Calculated properties

Task: estimate the r²SCAN result for Ta2Cu in P21/m, No. 11.
Answer: electronic density of states near the Fermi level (within about 0.2 eV) 0.893 states/eV per atom